DFT results

Task: estimate the B3LYP-D4/C-PCM with no outer waters result for [CeF7]3− in water (capped octahedral, singlet).
Answer: shortest Ce–F bond length 2.230 Å and max. Ce-F bond distance 2.257 Å